gaseous HfMe2⁺, doublet, cation of: dimethylhafnium
functional: ωB97X-D3(BJ)
distance from the hafnium centre to a ligand carbon atom: 2.123 Å
θ_C-Hf-C: 103 degrees

gas-phase dissociative electron attachment e⁻ + CoCp(CO)(PH3) → CoCp(PH3)⁻ + CO
functional: r²SCAN-D4//ωB97X-D3(BJ)
remark: not checked against measurements; the double hybrid and the other functionals disagree
minimum energy thermochemically required for the reaction at 0 K: 1.63 eV

N occupying the oxygen site in amorphous 3:1:2 In-Ga-Zn oxide, at an O site with original In–O bond lengths of 2.03, 2.05 and 2.08 Å
functional: r2SCAN
remark: a learned potential made the glass; not checked against measurements, and a related check on crystals missed; one site in one model; in a larger cell the conduction band may take its electrons
reaction energy Er for occupying the vacant O site from ½N2 (charge state going from 0 to -1, electron chemical potential at the CBM, negative if downhill): 1.17 eV
reaction energy Er for occupying the vacant O site from ½N2 (charge state going from +2 to -1, electron chemical potential at the CBM, negative if downhill): 0.57 eV

dried amorphous SiO2, with strained, exposed Si and 1.4 free OH per nm², butanethiol adsorbed, 1.45 nm² cell
functional: transition-state theory on optB88-vdW//r²SCAN+rVV10
remark: not checked against measurements; one patch of a glass that a learned potential made; the slab has a lower form
Arrhenius Ea for molecular desorption at 250 °C: 1.22 eV
log10(k_des/s⁻¹) for molecular desorption at 150 °C: 3.6
log10(k_des/s⁻¹) for molecular desorption at 250 °C: 6.4
log10(k_des/s⁻¹) for molecular desorption at 350 °C: 8.3
log10(k_des/s⁻¹) for molecular desorption at 450 °C: 9.6

O-atom loss on electron ionization of gaseous MoO(NH2)2 (products: Mo(NH2)2⁺ + O + 2 e⁻)
functional: r²SCAN-D4//ωB97X-D3(BJ)
remark: not checked against measurements; a ground state's spin is unsure
minimum energy thermochemically required for the reaction at 0 K: 13.35 eV

clean Co(0001) surface, reaction Ru(tmm)(CO)3 → Ru(tmm)(CO)2* + CO* (Ru(tmm)(CO)3 = tricarbonyl(trimethylenemethane)ruthenium) at a full inhibitor layer of acetylacetone (enol) (bound by Hacac → C5H7O2* + ½ H2; 2.7 per nm²), less one molecule per cell,, cell footprint 1.47 nm², gas pressure set to 10 Pa
functional: transition-state theory on optB88-vdW//r²SCAN+rVV10
remark: not checked against measurements; a higher saddle may lie on the way; from a constrained structure, not a true saddle; with estimated vibrations
log k (base 10, k in s⁻¹) for the surface reaction from the adsorbed state at 250 °C: 4.8

heterogeneous reaction RhH(PF3)4(gas) + 2 H2O2(gas) → Rh(solid) + 4 POF3(gas) + 5/2 H2(gas)
functional: r²SCAN+rVV10//rev-vdW-DF2
remark: this method missed its lab check, putting depositions too far uphill
reaction energy (electronic): -7.06 eV
Gibbs free energy of reaction at 200 °C and 1 bar partial pressure of each gas: -9.41 eV
Gibbs free energy of reaction at 300 °C and 1 bar partial pressure of each gas: -9.80 eV
Gibbs free energy of reaction at 400 °C and 1 bar partial pressure of each gas: -10.18 eV

amorphous In-Zn oxide (In:Zn = 1:2), Zn atom (bonded to 4 O; 3.84 Å from the defect) at an O vacancy holding one H (charge +1; as H on metal; the missing O was bonded to 1 In and 2 Zn; nearest metals Zn at 1.9 Å, In at 2.0 Å, Zn at 2.0 Å, In at 3.2 Å and Zn at 3.3 Å)
functional: HSE06 on r²SCAN geometries
remark: such values missed their lab check; a learned potential made the glass
⁶⁷Zn C_Q: 20.9 MHz

first intermediate of Si-N bond cleavage by HF in the silicon nitride cluster model Si(NHSiH3)(NH2)2-NHSiH3 in water, 3 further explicit waters, etchant at 1 mol/L, associative path; at this point: adduct
functional: ωB97M-V/SMD//B3LYP-D4
Si–N(leaving group) Wiberg bond index: 0.75
IAO net charge q(Si) of the central atom: 1.76 e
charge of the departing N atom in the intrinsic atomic orbital basis: -1.18 e
Wiberg bond order of the new Si–F bond: 0.45

gas-phase reaction SnF4 + H2S → SnF3(SH) + HF
functional: PBE0-D3(BJ)
remark: not checked against measurements; the barrier from the reactants' complex may be much higher
apparent enthalpy barrier of the single step at 298 K, relative to infinitely separated reactants: -3.1 kJ mol⁻¹
activation entropy at 298 K and 1 bar for a single step, relative to separated reactants: -137 J/(mol K)

Rh_3/ZrN(100) (clean surface), most stable structure located, not reacted with the substrate
functional: PBEsol
remark: the same calculation in r2SCAN+rVV10 missed its lab check
binding energy per atom relative to isolated adatoms (positive = bound): 0.40 eV
energy required to detach a single atom from the cluster onto the bare surface as an isolated adatom: 0.55 eV
energy per atom relative to the bulk metal: 1.04 eV
cluster binding energy per atom with respect to atoms in vacuum (> 0 if bound): 5.63 eV

WSi2, [001]-oriented step edge on the (110) face, C11b structure, unreconstructed, one layer high, from the vicinal (530) surface with terraces 9.1 Å wide
functional: LDA on rescaled PBEsol geometries
remark: such dipoles came out smaller than the few measured ones
step dipole moment per repeat unit (positive when it reduces the work function): -0.467 D

amorphous Al2O3 surface bearing 7.2 OH groups per nm², reaction O-H* + SiMe2(C2H4CF3)(NMe2) → O-SiMe2(C2H4CF3)* + HNMe2 (SiMe2(C2H4CF3)(NMe2) = (dimethylamino)dimethyl(3,3,3-trifluoropropyl)silane), surface cell area 1.11 nm²
functional: r²SCAN+rVV10
remark: this method missed its lab check on barriers; a higher saddle may lie on the way; one patch of a glass that a learned potential made; the saddle covers only part of the step; the slab has a lower form
energy barrier with respect to the adsorbed state: 0.78 eV
apparent activation energy relative to the separated reactants: -0.67 eV

hexagonal Cu3Sn (P63/mmc, #194), geometry optimized at the r²SCAN level
functional: r²SCAN + spin-orbit coupling + Boltzmann transport with a constant mean free path
remark: not checked against measurements
relative resistivity change in a transverse magnetic field (orbital effect, averaged over three axes, B times mean free path of 100 T nm): 2.8 %
relative resistivity change in a transverse magnetic field (orbital effect, averaged over three axes, B times mean free path of 1000 T nm): 55 %
longitudinal orbital MR (three-axis average, field × mean free path = 100 T nm): 1.3 %
longitudinal orbital MR (three-axis average, field × mean free path = 1000 T nm): 26 %

monoclinic Ga2O3, Ta replacing Ga (Ta(Ga)), 1×10²⁰ cm⁻³ defects of charge +2 on octahedral gallium sites, free-carrier scattering omitted, a axis longest and b shortest
functional: r²SCAN + T-matrix and Boltzmann transport
remark: this method missed its lab check on dopants that give free carriers; the defect's scattering is probably a little low
lattice contribution to the thermal conductivity parallel to a at room temperature: 10.8 W/m·K
phonon thermal conductivity in the b direction at room temperature: 16.8 W/m·K
lattice thermal conductivity perpendicular to the ab plane at room temperature: 13.6 W/m·K

Sc-site vacancy at the Sc/Si-terminated surface of the CrB-type ScSi(001) slab, unreconstructed surface
functional: RPBE
remark: not checked against measurements
effective formation energy at 300 °C relative to the stoichiometric bulk crystal: 1.00 eV